Computed values

Q: What does HSE06 hybrid DFT give for sulfur incorporated on the oxygen sublattice neighboring calcium incorporated on the hafnium sublattice in monoclinic HfO2 (space group P2_1/c) (minimum-energy configuration at every charge state) (remark: not checked against measurements)?
A: The thermodynamic transition level ε(0/-2) relative to the valence band maximum at a hydrostatic volumetric strain of -1.5% is 2.705 eV, the thermodynamic transition level ε(0/-2) relative to the valence band maximum at a hydrostatic volumetric strain of +1.5% is 2.796 eV, the ε(0/-2) − E_VBM at -2% biaxial (001) strain is 2.971 eV, the ε(0/-2) − E_VBM at +2% biaxial (001) strain is 2.630 eV, the thermodynamic transition level ε(0/-2) relative to the valence band maximum, uniaxial stress along [100] giving -1% strain is 2.708 eV and the thermodynamic transition level ε(0/-2) relative to the valence band maximum, uniaxial stress along [100] giving +1% strain is 2.793 eV.

Task: estimate the HSE06 hybrid DFT result for carbon incorporated on the oxygen sublattice neighboring carbon incorporated on the aluminum sublattice in sapphire (Al2O3) (minimum-energy configuration at every charge state) (remark: the supercell may bias an open shell's anisotropy; not checked against measurements).
Answer: thermodynamic transition level ε(0/-1) relative to the valence band maximum at a hydrostatic volumetric strain of -1.5% 3.527 eV, thermodynamic transition level ε(0/-1) relative to the valence band maximum at a hydrostatic volumetric strain of +1.5% 3.516 eV, ε(0/-1) − E_VBM at -2% biaxial (001) strain 3.513 eV, ε(0/-1) − E_VBM at +2% biaxial (001) strain 3.330 eV, Fermi level above E_V at which the stable charge state changes between 0 and -1, for the lowest-energy defect orientation at -1% strain under uniaxial stress along [100] 3.532 eV and Fermi level above E_V at which the stable charge state changes between 0 and -1, for the lowest-energy defect orientation at +1% strain under uniaxial stress along [100] 3.498 eV